Calculated properties

HSE06+D3(BJ) run on HfSnSe2Te2 (No. 156) (remark: doubtful: the average over energy may be far from the value at the Fermi level itself, and can even change the other way) finished: density of states within about 0.4 eV of the Fermi energy = 0.115 states/eV per atom